Within HSE06, Rb2Ag2SeTe (space group P-6m2) (-3% biaxial strain in the (10-10) plane, other dimensions held) is found to have a lowest zone-centre optic mode frequency (negative when imaginary) of 41.00 cm⁻¹. Within GGA-PBEsol, NaLiCdO2 (space group P3m1) (+1.5% biaxial strain in the (11-20) plane) is found to have a lowest zone-centre optic mode frequency (negative when imaginary) of 115.1 cm⁻¹. Sc2TiO5 (space group Cmc21) was studied in MACE-MPA-0 (machine-learned potential), where its lowest zone-centre optic mode frequency (negative when imaginary) equals 24.36 cm⁻¹. Within LDA, Mg2Al2S3Te2 (space group P-3m1) is found to have a lowest zone-centre optic mode frequency (negative when imaginary) of 33.06 cm⁻¹. TiPt4Al (space group Cmmm) (+3% biaxial strain in the (001) plane) was studied in EAM (force field) (remark: doubtful: it relaxed to a cell whose proportions differ from the given one's by over 8%), where its lowest zone-centre optic mode frequency (negative when imaginary) equals 55.26 cm⁻¹. Within GGA-PBEsol, Ta4AuIn3 (space group P4/mmm) is found to have a lowest zone-centre optic mode frequency (negative when imaginary) of 40.92 cm⁻¹. Zn3BiClI2 (space group Pm) was studied in LDA+SOC, where its lowest zone-centre optic mode frequency (negative when imaginary) equals 18.21 cm⁻¹. Within GGA-PBEsol, stannite Cu2ZnGeSe4 (space group I-42m) (+1% biaxial strain in the (001) plane) is found to have a lowest zone-centre optic mode frequency (negative when imaginary) of 59.53 cm⁻¹. Fe2Co (space group P-3m1) (+3% biaxial strain in the (0001) plane, other dimensions held) was studied in GGA-PBEsol, where its lowest zone-centre optic mode frequency (negative when imaginary) equals 189.9 cm⁻¹. NaSe (space group C2/m) (on the lattice of NaS) was studied in GGA-PBEsol, where its lowest zone-centre optic mode frequency (negative when imaginary) equals -35.92 cm⁻¹. Within GGA-PBEsol, SrRu2O6 (space group P-31m) is found to have a lowest zone-centre optic mode frequency (negative when imaginary) of 105.0 cm⁻¹. Within SevenNet-l3i5 (machine-learned potential), HfNbMo2N4 (space group P3m1) is found to have a lowest zone-centre optic mode frequency (negative when imaginary) of -133.3 cm⁻¹. CaPtSn (space group P4/nmm) was studied in vdW-DF3-opt2, where its lowest zone-centre optic mode frequency (negative when imaginary) equals 12.80 cm⁻¹. Within PET-OMat-S (machine-learned potential), MnPd2Pb (space group Fm-3m) is found to have a lowest zone-centre optic mode frequency (negative when imaginary) of 88.07 cm⁻¹. Sr2Li2CoO2S2 (space group I4/mmm) (-0.75% uniaxial strain along [001]) was studied in GGA-PBEsol, where its lowest zone-centre optic mode frequency (negative when imaginary) equals 101.1 cm⁻¹. Within r²SCAN, CdCN2 (space group I-42d) (+1.5% biaxial strain in the (100) plane, other dimensions held) is found to have a lowest zone-centre optic mode frequency (negative when imaginary) of 33.42 cm⁻¹.